DD-r2SCANH with spin-orbit coupling predicts that CuInCl4 [P-42c] has a difference between the lowest direct and fundamental band gaps (E_dir − Eg) in DD-r2SCANH of 0.00 eV.
DD-r2SCANH with spin-orbit coupling predicts that SrCa₂WN₄ [Pbca] has a difference between the lowest direct and fundamental band gaps (E_dir − Eg) in DD-r2SCANH of 0.02 eV.
DD-r2SCANH with spin-orbit coupling gives CaPo [Fm-3m] a difference between the lowest direct and fundamental band gaps (E_dir − Eg) in DD-r2SCANH of 0.55 eV.
DD-r2SCANH predicts that LiPN2 [I-42d] has a difference between the lowest direct and fundamental band gaps (E_dir − Eg) in DD-r2SCANH of 0.91 eV.
DD-r2SCANH with spin-orbit coupling gives scheelite-type SrWO₄ a difference between the lowest direct and fundamental band gaps (E_dir − Eg) in DD-r2SCANH of 0.00 eV.
DD-r2SCANH with spin-orbit coupling predicts that Ce₂ThO₆ [Immm] has a difference between the lowest direct and fundamental band gaps (E_dir − Eg) in DD-r2SCANH of 0.08 eV.
DD-r2SCANH with spin-orbit coupling gives Lu₂Sn₂O₇ [Fd3̄m] a difference between the lowest direct and fundamental band gaps (E_dir − Eg) in DD-r2SCANH of 0.00 eV.
DD-r2SCANH with spin-orbit coupling predicts that Hf₂TiO₆ [P4₂/mnm] has a difference between the lowest direct and fundamental band gaps (E_dir − Eg) in DD-r2SCANH of 0.04 eV.